* BiCl3 (space group R32): r2SCAN with spin-orbit coupling valence-band-edge spin splitting calculated with r²SCAN 2 meV, Rashba parameter at the VBM (r2SCAN) 0.09 eV Å, fraction of the valence-band-edge spin texture along a single axis (r2SCAN) 46 %, r2SCAN spin splitting at the conduction band minimum 2 meV, Rashba parameter at the conduction band minimum (r2SCAN) 0.15 eV Å
* CsK₂Au₃Bi₂ (space group R3̄m): r2SCAN with spin-orbit coupling valence-band-edge spin splitting calculated with r²SCAN 0.000 meV, Rashba parameter at the VBM (r2SCAN) 0.00 eV Å, r2SCAN spin splitting at the conduction band minimum 0.000 meV, Rashba parameter at the conduction band minimum (r2SCAN) 0.00 eV Å, r2SCAN VBM valley splitting 0.000 meV